{"formula": "HfSiO4", "sg": "I41/amd", "case": "Si on Hf's site next to a vacancy of Hf, charge -1, spin 1/2, about C1 symmetry, nucleus: Si with 4 O at 1.62 to 1.63 Å, 3.49 Å from the atom with the most spin", "xc": "hybrid DFT (HSE06)", "Voronoi spin population of the atom [electrons]": 0.000}
{"formula": "amorphous In-Ga-O with In:Ga = 1:2", "case": "O atom (bonded to 3 In and 1 Ga at 1.93 to 2.29 Å), defect-free, quenched sample 3", "xc": "r2SCAN with semicore states", "remark": "such values missed their lab check; a learned potential made the glass", "nuclear quadrupole coupling constant C_Q of ¹⁷O [MHz]": 2.30}
{"formula": "TaSi2", "sg": "P6222", "case": "Fe migration by the interstitial mechanism", "xc": "DFT (r2SCAN)", "net atomic charge of Fe from Bader analysis, lowest-energy state [e]": -1.67, "magnetic moment of Fe in the lowest-energy state [μB]": 0.9, "relaxation volume in the lowest-energy state [Å³]": 13.7, "nearest iron-silicon separation in the lowest-energy state [angstrom]": 2.11, "nearest iron-tantalum separation in the lowest-energy state [angstrom]": 2.67}
{"formula": "m-zirconium dioxide", "case": "Ga_Zr-Ti_Zr pair, charge 0, spin 1/2, about C1 symmetry, nucleus: O with 1 Ti at 2.08 Å and 3 Zr at 2.19 to 2.38 Å, 2.47 Å from the atom with the most spin", "xc": "hybrid DFT (HSE06)", "remark": "a lower, rearranged state exists; the sign means little, as η is near 1", "oxygen-17 quadrupole coupling constant (QCC) [MHz]": -1.81, "EFG asymmetry parameter η": 0.93}
{"formula": "layered hexagonal ZnO, held flat, with Al substituted on 8.33% of cation sites and 4.17% of cation sites left vacant for charge compensation", "case": "stress-free, one quasi-random Zn42Al4O48 cell", "xc": "DFT (PBEsol)", "remark": "not checked against measurements", "ΔE relative to wurtzite [meV per formula unit]": 91.5}
{"formula": "fluorinated (-111) facet of m-HfO2 carrying 18.3 F per nm²", "case": "one impact of a neutral 25 eV F atom, incident along the normal, aimed at a point 0.1 Å from the highest Hf atom, on a line that passes 0.54 Å from F 1.8 Å above the top and 0.10 Å from Hf at the top, slab at 0 K, depths below the host's highest atom, negative above it", "xc": "r2SCAN molecular dynamics", "remark": "one trajectory, not a mean", "E_kin,slab(t = 25.7 fs) [eV]": 12.63, "E_kin,slab(t = 33.2 fs) [eV]": 8.50, "E_kin,slab(t = 56.8 fs) [eV]": 11.95, "E_kin,slab(t = 114.6 fs) [eV]": 6.86, "E_kin,slab(t = 142.3 fs) [eV]": 7.67, "E_kin,slab(t = 225.9 fs) [eV]": 6.41}
{"formula": "amorphous In-Ga-Zn oxide (In:Ga:Zn = 2:3:1)", "case": "O atom (bonded to 2 In and 1 Ga; 3.04 Å from the defect) at an O vacancy (charge 0; the missing O was bonded to 2 In and 2 Ga; nearest metals In at 1.9 Å, Ga at 1.9 Å, Ga at 2.4 Å, In at 2.4 Å and In at 3.6 Å)", "xc": "HSE06 on r2SCAN geometries", "remark": "such values missed their lab check; a learned potential made the glass", "nuclear quadrupole coupling constant C_Q of ¹⁷O [MHz]": 6.16}
{"formula": "isolated Mg(ads) at step B (triangular microfacet) of Ru(0001)", "xc": "RPBE", "E_step − E_terrace (adatom at the lower step edge) [eV]": -0.404}
{"formula": "rutile titanium dioxide", "sg": "P4_2/mnm, #136", "case": "Sc_Ti center, charge -1", "xc": "DFT (r2SCAN)", "O Bader charge (mean of 6 atoms, 2.1 Å from defect centre) [e]": -1.19, "Ti Bader charge (mean of 2 atoms, 3.0 Å from defect centre) [e]": 2.33, "O Bader charge (mean of 4 atoms, 3.5 Å from defect centre) [e]": -1.18, "Ti Bader charge (mean of 3 atoms, 3.5 Å from defect centre) [e]": 2.33}
{"formula": "amorphous In-Zn-O with In:Zn = 1:1", "case": "In atom (bonded to 5 O; to 6 O without the defect; 2.85 Å from the defect) at an O vacancy holding two H (charge 0; as two H on metals; the missing O was bonded to 3 In and 1 Zn; nearest metals Zn at 1.9 Å, In at 2.1 Å, In at 2.2 Å, In at 2.8 Å and In at 3.0 Å)", "xc": "LAK on r2SCAN geometries", "remark": "such values missed their lab check, which had only other elements; a learned potential made the glass", "C_Q(¹¹⁵In) [MHz]": 141}
{"formula": "amorphous Ga-Zn oxide (Ga:Zn = 1:2)", "case": "O atom (bonded to 1 Ga and 2 Zn; to 1 Ga and 3 Zn without the defect; 1.85 Å from the defect) at an O vacancy (charge +2; the missing O was bonded to 2 Ga and 2 Zn; nearest metals Zn at 2.1 Å, Ga at 2.5 Å, Ga at 2.6 Å, Ga at 2.6 Å and Zn at 2.7 Å)", "xc": "LAK on r2SCAN geometries", "remark": "such values missed their lab check; a learned potential made the glass", "nuclear quadrupole coupling constant C_Q of ¹⁷O [MHz]": 4.56}
{"formula": "[Co(C10H8N2)(H2O)4]²⁺ in aqueous solution", "case": "octahedral, quartet, ligand bound by 2 ring N; ligand, in any protonation state: 2,2′-bipyridine", "xc": "ωB97M-V/SMD//B3LYP-D4 with no outer waters", "Co IAO atomic charge [e]": 1.40, "intrinsic atomic orbital charge on the 2,2′-bipyridine ligand [e]": 0.24, "mean IAO partial charge on the H₂O ligands [e]": 0.09, "IAO charge on the most positive H [e]": 0.434, "net spin population (α − β) on Co": 2.78}